Simulation summary

We ran r²SCAN on Al substituting for Ni at the Σ3 (112)[1-10] symmetric tilt grain boundary in CsCl-type NiAl (4.98 solute atoms per nm²) (remark: the solute changed the boundary's structure) and found that its shortest Al-Ni distance is 2.42 Å, its shortest Al-Al distance is 2.52 Å and its expansion normal to the boundary, relative to the clean one is 0.22 Å.